Computed values

Aurivillius-phase SrBi2Ta2O9 (space group Cmc21), silver at an interstitial site (Ag_{i}) | DFT-r2SCAN | QTAIM charge of the Ag atom with the defect in the +3 charge state: 1.05 e | QTAIM charge of the Ag atom with the defect in the +2 charge state: 0.81 e | QTAIM charge of the Ag atom with the defect in the +1 charge state: 0.54 e
rhombohedral BaTiO3, silver at an interstitial site (Ag_{i}) | DFT-r2SCAN | QTAIM charge of the Ag atom with the defect in the +3 charge state: 1.08 e | QTAIM charge of the Ag atom with the defect in the +2 charge state: 0.83 e | QTAIM charge of the Ag atom with the defect in the +1 charge state: 0.57 e
ordered Mg0.5Zn0.5O (space group Pmc21), substitutional silver on the zinc site (Ag_{Zn}), atomically ordered alloy | DFT-r2SCAN | QTAIM charge of the Ag atom with the defect in the +1 charge state: 0.96 e | QTAIM charge of the Ag atom with the defect in the 0 charge state: 0.79 e | QTAIM charge of the Ag atom with the defect in the -1 charge state: 0.47 e